Computed values

HSE06+D3 gives chalcopyrite ZnSiAs2 a volume of 20.8 Å³ per atom.
r2SCAN+rVV10 gives NaLiBi2Se4 [P2/m] a modulus of rigidity (G) of 25 GPa and an E-modulus of 63 GPa.
DFT (r2SCAN) gives cubic Co2Ni2BeSi3 [Pn-3m] a highest magnetic moment on any atom of 0.79 μB, a saturation magnetic polarisation J_s of 0.00 T, an abs((N_↑ − N_↓)/(N_↑ + N_↓)) at E_F of 0.00 % and a min(E_non-FM) − E_FM of -24 meV per magnetic atom.
DD-r2SCANH gives Li3VO4 [Pmn21] a DD-r²SCANH E_g(min. direct) − E_g(fundamental) of 0.07 eV.
DFT (r2SCAN) gives the (110) surface of tetragonal TlAg7Bi8F32 [P4/mmm] a γ_surf of 0.49 J/m^2.
DFT (r2SCAN) gives RhPtSi2 [P21/m] a ΔE_f of -0.83 eV/atom.
DFT (r2SCAN) predicts that monoclinic FeNi3 [C2/m] has a ΔE_f of -0.11 eV/atom.
DFT (r2SCAN) predicts that the (010) surface of Ni13OsZn6Ga4 [P1] (no spin) has a γ_surf of 1.82 J/m^2.